{"compound": "formation of [Sn(NO3)2(H2O)2] from [Sn(NO3)(H2O)3]⁺ and NO3⁻ in aqueous solution with loss of H2O", "system": "ligand, in any protonation state: nitrate", "method": "ωB97M-V/SMD//B3LYP-D4 with no outer waters", "remark": "this method missed its lab check; the method's mean absolute error on like measurements is 9.3 log units", "log10 K_assoc at T = 25 °C": 1.7, "ΔG° of reaction at 25 °C [kJ/mol]": -9.7}
{"compound": "single Zn adatom on α-cristobalite SiO2(101) with 4.9 single silanols per nm²", "system": "adsorption only, no surface reaction", "method": "GGA-PBEsol", "remark": "the same calculation in r2SCAN+rVV10 missed its lab check", "energy gain on adsorption of an isolated atom, E(slab) + E(free atom) − E(adatom/slab) [eV]": 0.07}
{"compound": "C2H5 on the (111) surface of rhodium precovered with 5.0 iodine atoms per nm²", "system": "surface cell area 1.01 nm²", "method": "r2SCAN+rVV10//rev-vdW-DF2", "remark": "the same calculation in rev-vdW-DF2 missed its lab check on clean surfaces; the slab's lower magnetic state isn't used", "E_f (vs. CH4(g), H2(g)) [eV]": 1.57, "adsorption energy penalty vs. the clean surface (positive = weaker binding) [eV]": 0.62}
{"compound": "B_Ni substitutional defect in amorphous Ni55W45", "system": "site-averaged", "method": "RPBE on r2SCAN geometries", "remark": "the same calculation in r2SCAN missed its lab check; a learned potential made the glass; some hops differ from the host atom's; only 2 sites gave a value; sites were chosen for an easy hop of the host's atom", "ΔQ relative to Ni self-diffusion (ΔEm − Eb, vacancy mechanism, Eb > 0 for attraction) [eV]": -0.49}
{"compound": "the reaction H2O* → OH* + H* on Al/Ru-terminated RuAl(110)", "method": "rev-vdW-DF2", "remark": "this method missed its lab check", "barrier height from the adsorbed reactant to the transition state [eV]": 0.54, "transition-state energy relative to the gas-phase reactant [eV]": 0.00}
{"compound": "trigonal Ni2Al3 intermetallic", "space_group": "P-3m1, no. 164", "system": "silicon diffusing by the vacancy mechanism, on the Ni sublattice, in a pair with one Ni vacancy", "method": "r²SCAN", "remark": "not checked against measurements; the whole cell distorts, so it may depend on the cell's size; an upper bound; activation energies built on it missed their lab check", "Em (3D) [eV]": 2.98, "energy of the highest solute–vacancy exchange transition state above the lowest-energy solute–vacancy pair [eV]": 1.64}
{"compound": "the gas-phase silylation SiBr4 + SiH2Cl2 → SiHCl2SiBr3 + HBr", "method": "transition-state theory with Eckart tunneling on ωB97M-V//ωB97X-D3(BJ)", "remark": "not checked against measurements", "log10 of the high-pressure-limit rate constant (cm³ molecule⁻¹ s⁻¹) at 100 °C": -51.6, "log10 of the high-pressure-limit rate constant (cm³ molecule⁻¹ s⁻¹) at 200 °C": -43.7, "log10 of the high-pressure-limit rate constant (cm³ molecule⁻¹ s⁻¹) at 300 °C": -38.5, "log10 of the high-pressure-limit rate constant (cm³ molecule⁻¹ s⁻¹) at 400 °C": -34.9}
{"compound": "gaseous TaCl4(NiPr2)⁺", "system": "doublet, cation of: tetrachloro(diisopropylamido)tantalum", "method": "ωB97X-D3(BJ)", "remark": "the ion is at best metastable", "Hirshfeld charge on Ta [e]": 0.65, "least positive chlorine partial atomic charge (Hirshfeld) [e]": -0.08, "maximum Hirshfeld atomic charge q_max(Cl) [e]": 0.00, "Hirshfeld fragment charge, NiPr₂ [e]": 0.51, "spin population (Hirshfeld) of the tantalum atom": -0.01, "min. Hirshfeld spin on one Cl atom": 0.00}
{"compound": "gas-phase ligand exchange Ru(CH2CHCH2)2(cod) + SiH3N(CH3)2 → Ru(CH2CHCH2)(N(CH3)2)(cod) + SiH3CH2CHCH2", "system": "cod: 1,5-cyclooctadiene", "method": "transition-state theory with Eckart tunneling on PBE0-D3(BJ)//ωB97X-D3(BJ)", "remark": "not checked against measurements; part of the path wasn't followed, so the barrier may be higher", "log10 of the high-pressure-limit rate constant (cm³ molecule⁻¹ s⁻¹) at 100 °C": -42.7, "log10 of the high-pressure-limit rate constant (cm³ molecule⁻¹ s⁻¹) at 200 °C": -37.2, "log10 of the high-pressure-limit rate constant (cm³ molecule⁻¹ s⁻¹) at 300 °C": -33.6, "log10 of the high-pressure-limit rate constant (cm³ molecule⁻¹ s⁻¹) at 400 °C": -31.1}
{"compound": "Ru(0001)-(2×2) with 0.25 ML of O in hcp sites", "system": "N atom (bonded to H and 2 C, and to Ru of the surface) of intact adsorbed HNEtMe, surface coverage 0.99 nm⁻²", "method": "r2SCAN ΔSCF on r2SCAN+rVV10 geometries", "remark": "not checked against measurements", "core-level N 1s binding-energy shift (relative to N bonded to H and 2 C in gaseous HNEtMe, after adding the adsorbate-free surface's work function) [eV]": 0.16, "initial-state part of the N 1s shift (relative to N bonded to H and 2 C in gaseous HNEtMe, after adding the adsorbate-free surface's work function) [eV]": 3.01, "final-state (screening) part of the N 1s shift (relative to N bonded to H and 2 C in gaseous HNEtMe, after adding the adsorbate-free surface's work function) [eV]": -2.85}
{"compound": "Si (Fd-3m) with O on 0.781% of the Si sites (3.9×10²⁰ cm⁻³)", "system": "periodic array of neutral dopants, at the undoped r2SCAN lattice, site symmetry mm2, no spin-orbit coupling", "method": "LAK on r2SCAN geometries", "remark": "not checked against measurements", "theoretical average energy of the dopant-induced band in the gap above Ev [eV]": 0.80, "theoretical low-energy edge of the impurity band in the forbidden gap, measured from the VB top [eV]": 0.70, "theoretical in-gap impurity band top (VBM = 0) [eV]": 0.99, "occupancy of the in-gap impurity band [%]": 0.0, "weight of the in-gap impurity states on the O site [%]": 2, "proportion of the impurity-induced gap states on the oxygen atom's nearest neighbours [%]": 50}
{"compound": "4H-CSi", "system": "magnesium–gallium complex (Mg_Si–Ga_Si), most favourable atomic arrangement for each defect charge", "method": "DD-r2SCAN", "remark": "not checked against measurements", "algebraically smallest eigenvalue of Pij, the elastic dipole tensor, in the 0 charge state (positive if the crystal expands) [eV]": 13.3, "intermediate principal elastic dipole component, charge 0 (sign convention: positive = expansive) [eV]": 18.6, "largest eigenvalue of the defect force-dipole tensor at charge 0 (positive when the defect expands the lattice) [eV]": 19.7}
{"compound": "surface reaction CH4* → CH3* + H* over IrSi(011), Si-terminated, axes b < a < c, with a preadsorbed F density of 10.2 per nm²", "system": "surface cell area 1.57 nm²", "method": "harmonic transition-state theory on RPBE//rev-vdW-DF2", "remark": "the surface itself rearranges; the layer rearranges into a lower form than its reference; an adsorbed state may be short-lived; the layer has a lower arrangement that the search missed; the search may have missed a lower arrangement of the layer; may include a further rebuilding of the surface; the products may have a lower form, or attract; may be too fast, as any rise to the separated fragments isn't counted; a reactant or product has no intact minimum", "log10(k_rev/s⁻¹) at 300 °C, per site at unit coverages": 11.8}
{"compound": "gas-phase silylation Cu(iPr-amd) + Si2Cl6 → Cu(SiCl3) + SiCl3N(C(CH3)(NCH(CH3)2))(CH(CH3)2)", "system": "iPr-amd: N,N'-diisopropylacetamidinate", "method": "PW6B95-D3(BJ)//ωB97X-D3(BJ)", "remark": "not checked against measurements; the saddle lies below the separated products", "enthalpic barrier at 298 K from infinitely separated reactants along the singlet reaction path [kJ/mol]": -135.3}
{"compound": "wurtzite AlN", "space_group": "P63mc", "system": "Fe on Al's site, charge +1, spin 2, about C3v symmetry, nucleus: Al with 4 N at 1.88 to 1.94 Å, 3.06 Å from the atom with the most spin, mean of 3 alike", "method": "r2SCAN on HSE06 geometries", "quadrupole coupling constant CQ(²⁷Al) [MHz]": 6.00, "net spin within the atom's Voronoi cell [electrons]": 0.005}
{"compound": "gaseous ZnMe(Me-amd)", "system": "name: (N,N'-dimethylacetamidinato)(methyl)zinc", "method": "binary-encounter-Bethe (BEB) theory on G0W0 levels//ωB97X-D3(BJ)", "remark": "not checked against measurements", "electron energy at the peak of the ionisation cross section [eV]": 80}
{"compound": "the aqueous cleavage of the Ga-As bond of Ga(OH)2(H2O)-AsH2 (a cluster model of GaAs) by OH⁻", "system": "2 further explicit waters, etchant at 1 mol/L, hydrolysis", "method": "ωB97M-V/SMD//B3LYP-D4", "remark": "this method missed its lab check; the change with temperature is unreliable; the metal has fewer neighbors than in many solids, so may react far more easily than its film; the metal may hold too few waters; ωB97M-V's barriers on metals are below measured ones", "log10 of the pseudo-first-order Eyring rate constant per bond in s⁻¹ at 80 °C and 1 mol/L etchant": -0.2}
{"compound": "product complex of the gas-phase ligand exchange Ru(acac)2(CO)2 + Al(CH3)3 → Ru(acac)(CH3)(CO)2 + Al(acac)(CH3)2", "system": "singlet; acac: acetylacetonate", "method": "ωB97X-D3(BJ)", "Ru–O separation for the bond that undergoes scission in the reaction [angstrom]": 2.25, "Ru-O Mayer bond order (bond broken by the reaction)": 0.15, "Al–C separation for the bond that undergoes scission in the reaction [angstrom]": 3.56, "Al-C Mayer bond order (bond broken by the reaction)": 0.02, "Ru-C internuclear distance for the bond formed in going from reactants to products [angstrom]": 2.08, "Mayer bond order for the ruthenium–carbon bond established in the course of the reaction": 1.05}
{"compound": "F/Si0.5Ge0.5(100)-(2×1) at a coverage of one F on each dimer atom", "system": "etch step (*Ge)(*Si)(*SiF)GeF + HF(g) → (*Ge)(*SiF)GeF2 + *SiH (HF breaking the Ge-Si back bond), at the reacting Ge, whose initial neighbours F, Si, Si and Ge sit at 1.75, 2.40, 2.47 and 2.44 Å, with cleavage of the 2.40 Å bond, lateral cell area 1.22 nm²", "method": "HSE06-D3(BJ)//r2SCAN+rVV10", "remark": "not checked against measurements; one random arrangement of the alloy", "adsorption energy E_ads before reaction (negative = exothermic) [eV]": -0.47, "reaction energy from separated reactants to product [eV]": 0.21}
{"compound": "near-interface O vacancy complexed with 2 F atoms at a-HfO2/monolayer MoS2", "system": "z = 1.1 Å into amorphous HfO2, with z = 0 at interface 1", "method": "r2SCAN+rVV10", "remark": "one site in one model; the defect moves or rebonds away from this site; includes a wider rearrangement of the stack; not checked against measurements", "total detachment energy of 2 F to free atoms at unchanged charge state 0 [eV]": 12.23}
{"compound": "sphalerite-structure GaN:Cr (4.17 at.% of cations)", "system": "zero pressure, one Ga46Cr2N48 SQS", "method": "r2SCAN+rVV10", "remark": "not checked against measurements", "lattice parameter a [angstrom]": 4.493}
{"compound": "monoclinic Ga2O3", "system": "technetium on the gallium site, charge +1, spin 3/2, on the Ga site with 6 O at a mean 2.00 Å, about Cs symmetry, nucleus: O with 2 Ga at 1.86 to 1.99 Å and 1 Tc at 1.97 Å, 1.97 Å from the atom with the most spin, mean of 2 alike", "method": "r2SCAN on HSE06 geometries", "remark": "in a test radical the isotropic part was over 25% off the all-electron value", "isotropic ¹⁷O HFCC [MHz]": -5.56, "¹⁷O dipolar hyperfine coupling T (A∥ = a_iso + 2T) [MHz]": -3.49}
{"compound": "alpha-Ge", "system": "manganese substitutional, at the measured lattice, charge -2, spin 5/2, about Td symmetry, nucleus: Mn with 4 Ge at 2.45 to 2.46 Å, part of the defect and with the most spin", "method": "PBEsol on HSE06 geometries", "remark": "not checked against measurements", "nuclear quadrupole coupling constant of ⁵⁵Mn [MHz]": 0.00}
{"compound": "substitutional N on the O site in amorphous Ga-Zn-O (Ga:Zn = 5:1)", "method": "HISS", "remark": "a learned potential made the glass; not checked against measurements, and a related check on crystals missed; a single hole may be bound too weakly", "σ(U) over sites [eV]": 0.55}
{"compound": "a single Ta adatom on monolayer MoTe2", "method": "r2SCAN+rVV10", "remark": "this method missed its lab check on metal adatoms; the adatom is metastable, as it's lower once it enters or rearranges the surface; the program warned about an electronic state", "Eb of the adatom relative to the free atom (negative = bound) [eV]": -2.439}
{"compound": "pristine Pd(111)", "system": "ordered monolayer of the phosphonic acid C8H19O3P (R-PO(OH)2 → RPO3H* + ½ H2, R = octyl), surface density 4.36 molecules per nm², 2 in each cell", "method": "optB88-vdW on rev-vdW-DF2 geometries", "remark": "not checked against measurements; r2SCAN+rVV10's magnetism here may be an artefact; noisy by about 0.05 eV", "WF of the uncoated surface [eV]": 5.58}
{"compound": "a-InGaO (In:Ga = 1:2)", "system": "Ga atom (bonded to 4 O; 2.69 Å from the defect) at interstitial H (charge -1; as H on metal; nearest metals In at 1.8 Å, In at 2.0 Å, Ga at 2.7 Å, Ga at 2.9 Å and Ga at 3.0 Å)", "method": "LAK on r2SCAN geometries", "remark": "such values missed their lab check; a learned potential made the glass; usually not the lowest form at this charge", "⁷¹Ga NMR quadrupolar coupling parameter C_Q [MHz]": -15.7}
{"compound": "orthorhombic TiSi (titanium silicide)", "space_group": "Pnma, no. 62", "system": "tin on the titanium site, rich limits from the elemental reference phases or the onset of spontaneous vacancy formation, neglecting secondary compound phases", "method": "r²SCAN", "remark": "not checked against measurements", "solution energy of Sn under Ti-rich conditions, relative to bulk Sn [eV]": 4.91, "solution energy of Sn under Si-rich conditions, relative to bulk Sn [eV]": 3.30}
{"compound": "cubic In3AlAs4 (indium aluminum arsenide)", "space_group": "P-43m, no. 215", "system": "cadmium on the indium site, ordered phase of the alloy", "method": "r2SCAN+rVV10 with HSE06 band edges", "remark": "spin-orbit coupling matters here, and is left out; may be too deep; only probably shallow; this method missed its lab check", "transition level ε(0/-1) measured from the VBM [eV]": 0.11, "transition level ε(0/-1) measured down from the CBM [eV]": 0.92}
{"compound": "the gas-phase dissociative ionization e⁻ + LaCl3(NMe3) → LaCl3 + NMe3⁺ + 2 e⁻", "method": "r2SCAN-D4//ωB97X-D3(BJ)", "remark": "not checked against measurements", "0 K thermochemical threshold energy [eV]": 8.90}
{"compound": "interstitial H near the interface of nitrided SiO2 on Si0.75Ge0.25(110) strained to Si", "system": "9.5 Å inside the Si0.75Ge0.25 from interface no. 1, bonded to 2 Si for the +1 charge state, to 1 Si for the -1 charge state", "method": "HISS", "remark": "one site in one model; a metastable level in HSE06; the same calculation in HSE06 missed its lab check", "Et − Ev (+1/0), Si0.75Ge0.25 [eV]": 0.96, "Et − Ev (0/-1), Si0.75Ge0.25 [eV]": 0.55}
{"compound": "Mo3Al", "space_group": "Pm-3n", "system": "Zn on Mo's site", "method": "r²SCAN", "q_Bader(Zn) [e]": -0.23, "local magnetic moment on Zn [μ_B]": 0, "defect relaxation volume [Å^3]": 0.6, "minimum Zn-Mo distance [angstrom]": 2.55, "minimum Zn-Al distance [angstrom]": 2.73}